DFT results

| Crystal | Space group | System | Theory | Remark | Result |
|---|---|---|---|---|---|
| Cu2 Rh1 Ta1 | I-4m2 | - | DFT (PBEsol) | - | bulk resistivity at room temperature 59 micro-ohm cm |
| Cd1 Ga2 Hf1 | P4/mmm | - | hybrid DFT (HSE06) | - | density of states within about 0.2 eV of the Fermi energy 0.279 states/eV per atom; Fermi velocity averaged over the Fermi surface 8.213 10⁵ m/s; VRH shear modulus G 51.47 GPa; VRH-averaged elastic modulus E 131.9 GPa; C11 162.8 GPa; C12 69.75 GPa |
| BaLiIn3 | I-4m2 | on the lattice of BaZnIn3 | DFT (r2SCAN) | without LO-TO splitting | highest optical phonon frequency at Γ 290 cm^-1 |
| Ag4 Al1 Ca1 | F-43m | - | rSCAN | - | atomic volume 20 Å^3/atom |